B19 PtMo by r2SCAN -> cell volume per atom 15.1 Å³/atom